First-principles data

| Compound | Symmetry | Case | Method | d_Mn–O (3 nearest O) [Å] | Mn–O stretching force constant for the 3 nearest O neighbors [eV/Å²] | d(Mn–O) for the 4th nearest O atom [Å] | Mn–O stretching force constant for the 4th nearest O atom [eV/Å²] | Mn–O distance (5th to 6th nearest O atoms) [Å] | k_stretch(Mn–O) for the 5th–6th nearest O [eV/Å²] |
|---|---|---|---|---|---|---|---|---|---|
| β-Ga2O3 | C2/m | Mn on Ga's site, octahedral Ga site, charge +1, 3 unpaired electrons | HSE06 | 1.88 | 7.4 | 1.93 | 5.6 | 1.97 | 3.5 |